Computed values

Formula	System	Theory	Density of states within about 0.2 eV of the Fermi energy [states/eV per atom]
Mg2Ir3Zn6	(100) film, about 9 Å thick (on the ordered crystal's own axes), with In for the outermost Mg	PBEsol	0.496